Computed values

r2SCAN with HSE06 band edges run on Mg₂Cu/diamond(001) contact (remark: this method failed its lab check) finished: Schottky barrier height for electrons = 4.51 eV, Schottky barrier height for holes = 0.78 eV
r2SCAN with HSE06 band edges run on ZrMo2 on GaN(10-10) (remark: this method failed its lab check) finished: Schottky barrier height for electrons = 0.82 eV, Schottky barrier height for holes = 2.34 eV
r2SCAN+rVV10 with HSE06 band edges run on hexagonal WB₂(0001)/rhombohedral CaSnF₆(011̄2) interface (remark: this method failed a lab check: a barrier's change between two metals on one substrate) finished: Schottky barrier height for electrons = 0.74 eV, Schottky barrier height for holes = 7.23 eV
r2SCAN with hybrid band edges run on amorphous Lu₀.₉Ti₀.₁O₁.₅₅ gate dielectric on GaN (remark: a learned potential made the glass; this method failed a lab check: barrier for electrons) finished: conduction band offset ΔEc (positive if lower in GaN) = 1.41 eV